## SmFe2C2 [#139], under biaxial strain of +1.5% in the (100) plane
DFT-PBEsol results
net magnetic moment: 1.08 μB/atom

## Co2FeSi [#225], shear strain of +5.4% between the [001] and [110] directions
DFT (LDA) results
net magnetic moment: 1.24 μB/atom
experiment: unstrained Co2FeSi (L2_1, Fm-3m): saturation moment per atom 1.477 μB (10.2 K)

## GdNiO2 [#123], pressurized to 8 GPa
TASK results
net magnetic moment: 1.98 μB/atom

## RhCo3Ni2Ga6 [I4/mmm], -3% biaxial strain in the (110) plane
DFT (r2SCAN) results
net magnetic moment: 0.27 μB/atom

## CrCuPd6 [P4/mmm]
optB88-vdW results
remark: not the ground state
net magnetic moment: 0.35 μB/atom

## Mn2SbBi [#166], fixed Sc2SbBi cell
hybrid DFT (HSE06) results
net magnetic moment: 2.06 μB/atom

## CoNi2In [I-4m2]
rMS-RPBEl results
net magnetic moment: 0.59 μB/atom

## Ir5CoAl4 [#123], pressurized to 20 GPa
DFT (r2SCAN) results
net magnetic moment: 0.28 μB/atom

## SnMn4Se2Te3 [#119]
mBEEF results
net magnetic moment: 2.00 μB/atom

## MnPtAl [P63/mmc]
BEEF-vdW results
net magnetic moment: 1.25 μB/atom

## CmCl3 [#176], shear strain of +1.2% between the [11-20] and [1-100] directions
DFT-PBEsol results
net magnetic moment: 1.75 μB/atom

## OsHBr2Cl4 [C2/m], -1% biaxial strain in the (100) plane
DFT (LDA) results
net magnetic moment: 0.37 μB/atom